Calculated properties

clean TiN(100) slab, surface Ti atom (bonded to 5 N, and to Si of the adsorbate; level with the adsorbate-free surface's top heavy atom) beside the adsorbed product of the step SiH3(NiPr2) → SiH3* + NiPr2*, surface coverage 0.86 nm⁻² by PBEsol ΔSCF on r2SCAN+rVV10 geometries (remark: its lab check passed, but had no case like this; its calibration, in a metal, may not carry over; the product may have lower forms) → Ti 2p3/2 binding energy (referenced to the Fermi level, calibrated to one measured line) 454.83 eV
pristine C54 TiSi2(001), surface Ti atom (bonded to 8 Si, and to F of the adsorbate; 0.2 Å above the adsorbate-free surface's top heavy atom; one of 2 alike) beside reacted SF4 (split into S (on Si and Ti), 3 × F (on Ti) and F (on Si and Ti)), surface coverage 0.64 nm⁻² by r2SCAN ΔSCF on r2SCAN+rVV10 geometries (remark: its lab check passed, but had no case like this; the thin slab distorts; the surface is metastable, as it has a lower form; its calibration, in a metal, may not carry over; other products may be lower) → Ti 2p3/2 binding energy (referenced to the Fermi level, calibrated to one measured line) 454.49 eV
clean (101)-oriented anatase-type TiO2 surface, surface Ti atom (bonded to 5 O, and to Cl of the adsorbate; 0.8 Å below the adsorbate-free surface's top heavy atom) beside intact adsorbed Si2Cl6, surface coverage 0.86 nm⁻² by r2SCAN ΔSCF on r2SCAN+rVV10 geometries (remark: its lab check passed, but had no case like this; its calibration, in a metal, may not carry over; at best metastable, as a reacted form is lower; less sure for a transition metal in a compound) → EB(Ti 2p3/2) (adsorbate-free surface E_vac = 0, calibrated to one experimental line) 463.27 eV